| Compound | System | Theory | Upward displacement of the Ti atom at 9.78 fs [Å] | Upward displacement of the Ti atom at 21.21 fs [Å] | Upward displacement of the Ti atom at 34.05 fs [Å] | Upward displacement of the Ti atom at 45.49 fs [Å] | Upward displacement of the Ti atom at 60.27 fs [Å] | Upward displacement of the Ti atom at 73.88 fs [Å] |
|---|---|---|---|---|---|---|---|---|
| bare TiN(111), ending in Ti | recoil ejection of Ti from the surface, T = 0 K, cell area A = 0.93 nm², E_recoil = 7.34 eV, outward and ⊥ surface, outermost Ti bound to 3 substrate N atoms, single trajectory | r2SCAN molecular dynamics | 0.52 | 1.05 | 1.59 | 2.03 | 2.57 | 3.01 |